First-principles data

Bi4SeTe5 (space group C2/m) was studied in SevenNet-0 (machine-learned potential) (remark: without LO-TO splitting), where its maximum zone-center phonon frequency (no LO-TO splitting) equals 125 cm⁻¹. hexagonal Hf₄InC₂As (space group P6̄m2) was studied in BEEF-vdW (remark: doubtful: it includes the strain energy of another functional's geometry), where its ΔEf equals -0.83 eV atom⁻¹.